At the LAK on r2SCAN geometries level, an O atom (bonded to 2 In, 1 Ga and 1 Zn; to 1 In, 1 Ga and 1 Zn without the defect; 2.89 Å from the defect) at interstitial H (charge -1; as H on metal; nearest metals Zn at 1.6 Å, Zn at 1.7 Å, Zn at 2.5 Å, Zn at 2.9 Å and Zn at 3.1 Å) in low-density a-InGaZnO4 (ρ = 5.53 g/cm³) (remark: such values missed their lab check; a learned potential made the glass; usually not the lowest form at this charge; includes a lasting rearrangement of the glass) shows a quadrupole coupling C_Q of ¹⁷O of 2.47 MHz.